alpha-Al2O3, gallium substituting for aluminum (Ga_Al), spin magnetic moments of 1 and 0 μB in charge states -1 and -2, respectively
functional: DD-r²SCAN + one-dimensional multiphonon theory with HSE06 coupling
remark: one charge is never the lowest (negative U); such values missed their lab check badly, and real capture can be far faster
electron capture cross section by direct multiphonon emission at 300 K for the defect in charge state -1: 1.5e-15 cm²

Si-I, magnesium interstitial (Mg_i), spin magnetic moments of 1 and 0 μB in charge states +1 and 0, respectively
functional: HISS + one-dimensional multiphonon theory with HSE06 coupling
remark: depends on the cell's size; other routes probably dominate; such values missed their lab check badly, and real capture can be far faster
electron capture cross section by direct multiphonon emission at 300 K for the defect in charge state +1: 1.8e-14 cm²